DFT results

We ran PBEsol on Zr on Cu's site at the 1/2⟨110⟩ edge dislocation in Cu (space group Fm-3m) (Burgers vector 1/2⟨110⟩, line along ⟨112⟩, glide plane (111), one defect per 8.7 Å of line) and found that its shortest interatomic distance to Zr in the bulk crystal is 2.61 Å and its Lowdin charge of Zr, bulk is -0.56 e.
We ran PBE0-D3(BJ) on the gas-phase reaction GaH2(OH) → GaH(OH) + H (remark: not checked against measurements) and found that its reaction enthalpy for bond cleavage at 298 K is 316.8 kJ/mol and its ΔS of reaction at T = 298 K and p = 1 bar is 116 J/(mol K).
We ran optB86b-vdW on r2SCAN geometries on Ta<sub>Ti</sub> in dititanium nitride (space group P4<sub>2</sub>/mnm) (remark: not checked against measurements) and found that its E<sub>sol</sub>(Ta), μ_Ta = E<sub>bulk</sub>(Ta), μ_Ti = E<sub>bulk</sub>(Ti) is 0.67 eV.
We ran PBEsol on HSE06 geometries on Co<sub>i</sub> in baddeleyite-type hafnium(IV) oxide (charge +1, spin 1, about Ci symmetry, nucleus: Hf with 7 O at 2.08 to 2.26 Å and 1 Co at 2.48 Å, 2.48 Å from the atom with the most spin, mean of 2 alike) (remark: hardly checked against measurements for such a metal; the isotropic part lacks core polarization) and found that its ¹⁷⁷Hf isotropic hyperfine parameter a<sub>iso</sub> is -5.00 MHz and its ¹⁷⁷Hf anisotropic hyperfine parameter b (A∥ = a + 2b) is -0.38 MHz.